DFT results

| compound | symmetry | case | functional | absorption edge at α = 10 μm⁻¹ [eV] | power reflection coefficient at 589 nm [%] | refractive index n (λ = 589 nm) | extinction coefficient κ (λ = 589 nm) | refractive index n (λ = 193 nm) | extinction coefficient κ (λ = 193 nm) |
|---|---|---|---|---|---|---|---|---|---|
| Ga5Sb3As2 | C2 | - | HSEsol | 2.022 | 43.36 | 4.759 | 0.665 | 1.067 | 2.663 |
| Ag2HgSiS4 | No. 31 | -3% isotropic strain within the (001) plane | HSE06 | 3.278 | 19.75 | 2.599 | 0.037 | 2.413 | 1.273 |